HSE06 on r²SCAN geometries predicts that an In atom (neighbours O at 2.02, 2.15, 2.17, 2.22 and 2.45 Å; H at 2.08 Å; nearest metal Ga at 2.97 Å; 2.08 Å from the defect) at interstitial H (charge 0; as H on metal; nearest metals Zn at 1.6 Å, In at 2.1 Å, Zn at 3.2 Å, In at 3.5 Å and Ga at 3.6 Å) in reduced-density amorphous InGaZnO4 (ρ = 4.75 g cm⁻³) (remark: a learned potential made the glass; the structure isn't a minimum in HSE06; this method's Ga and In couplings were 30 to 70% too small in two measured radicals; the isotropic part lacks core polarization; this form is never the stable one in HSE06) has a ¹¹⁵In hyperfine tensor average (Axx + Ayy + Azz)/3 of -300 MHz, a ¹¹⁵In HFCC (smallest-magnitude principal component) of -274 MHz, a middle eigenvalue of the In-115 hyperfine matrix (ordered by magnitude) of -309 MHz and a ¹¹⁵In A-tensor principal value (largest by absolute value) of -318 MHz.